Simulation summary

Task: estimate the DFT-PBE result for simple cubic Sn (initial symmetry R-3m).
Answer: density 6.689 g/cc, average nearest-neighbor distance ⟨d_NN⟩ 3.089 Å, length of lattice vector a 3.089 Å and minimum distance from Sn to any other atom 3.089 Å
Measurements on Sn (I41/amd) find a density of 7.287 g/cm³ (near STP).